the loss of one F atom from adsorbed Al(CH₃)₂F to the Rh(111) surface, leaving Al(CH₃)₂* and F* was studied in r2SCAN+rVV10//rev-vdW-DF2 (remark: the same calculation in rev-vdW-DF2 missed its lab check; the slab's lower magnetic state isn't used), where its activation energy from the adsorbed reactant equals 1.52 eV and its transition-state energy relative to the gas-phase reactant equals -0.90 eV.
Nb (single atom) / free-standing pristine 1L 1T-TiS₂ was studied in HSE06+rVV10 on r2SCAN+rVV10 geometries (remark: not checked against measurements; a trap on the path costs more to leave), where its penetration barrier through the sheet from the landing site equals 0.98 eV.